First-principles data

Formula, Space group, System, Theory, Volume per atom [Å³/atom]
Ca1 Li2 Sn2 Sr1, "P-3m1, no. 164", -, BEEF-vdW, 27.6
Mg2Sn2P3As, C2, +2.25% biaxial strain in the (001) plane, HSE, 26.2